Simulation summary

1. orthorhombic La5Rh2Au [Fmmm], neutral vacancy on the rhodium sublattice (site 1 of 2), vs. pure elements, 32 atoms/cell: PBEsol E_f 2.17 eV
2. tetragonal MoNi6Al [P4/mmm], neutral vacancy on the molybdenum sublattice, vs. pure elements, 32 atoms/cell: PBEsol E_f 1.14 eV
3. monoclinic InGa5P6 [Pm], neutral gallium-on-phosphorus antisite (site 1 of 6), vs. pure elements, 24 atoms/cell: vdW-DF-C09 (remark: doubtful: it includes the strain energy of another functional's geometry) E_f 2.12 eV
4. orthorhombic Au2Ag7InSn2 [Amm2], neutral vacancy on the silver sublattice (next to 8 Ag and 4 Au), vs. pure elements, 36 atoms/cell: HSE06 (remark: doubtful: it includes the strain energy of another functional's geometry) E_f 0.87 eV
5. In4AlPSb4 [Cm], neutral In vacancy (site 3 of 4), 30-atom cell, from the pure elements: r2SCAN+D4+SOC (remark: doubtful: it includes the strain energy of another functional's geometry) E_f 2.68 eV
6. Ca5Si2Bi [Fmmm], neutral Si vacancy, 32-atom cell, from the pure elements: HSE06 (remark: doubtful: it includes the strain energy of another functional's geometry) E_f 2.35 eV
7. TaNb5C3 [R3], neutral Nb-on-Ta antisite, 36-atom cell, from the pure elements: r2SCAN E_f 0.17 eV
8. monoclinic PbN3Cl [P21/m], neutral vacancy on the nitrogen sublattice (site 3 of 3), vs. pure elements, 40 atoms/cell: PET-OMat-S (machine-learned potential) E_f -0.67 eV
9. orthorhombic W2TiMoTe8 [Pmm2], neutral titanium-on-tellurium antisite (next to 1 Mo and 2 W), vs. pure elements, 24 atoms/cell: HSE06 (remark: doubtful: it includes the strain energy of another functional's geometry) E_f 2.17 eV
10. triclinic In6Al2P5As3 [P1], neutral vacancy on the phosphorus sublattice (site 3 of 5), vs. pure elements, 32 atoms/cell: r2SCAN E_f 2.76 eV
11. SrNiSi [P4/nmm], neutral Ni interstitial, 24-atom cell, from the pure elements: HSE06 (remark: doubtful: it includes the strain energy of another functional's geometry) E_f 0.38 eV
12. trigonal WTiMo2S8 [P3m1], neutral vacancy on the sulfur sublattice (site 2 of 8), vs. pure elements, 36 atoms/cell: optB88-vdW (remark: doubtful: it includes the strain energy of another functional's geometry) E_f 3.36 eV
13. trigonal K2CuIrH6 [P-3m1], neutral vacancy on the iridium sublattice, vs. pure elements, 60 atoms/cell: PBEsol (remark: doubtful: the cell's symmetry or starting geometry may have kept it from a lower structure) E_f 4.87 eV
14. triclinic AuAsTe [P-1], neutral hydrogen interstitial defect, vs. pure elements, 30 atoms/cell: r2SCAN (remark: doubtful: it includes the strain energy of another functional's geometry) E_f 0.53 eV
15. tetragonal TiPd8 [I4/mmm], neutral nitrogen interstitial defect, supercell size: 27 atoms, chemical potential limit: Pd-rich: PBEsol E_f 0.66 eV
16. rhombohedral Zr5C3N2 [R-3m], neutral hydrogen interstitial defect, vs. pure elements, 40 atoms/cell: LDA (remark: doubtful: it includes the strain energy of another functional's geometry) E_f 0.55 eV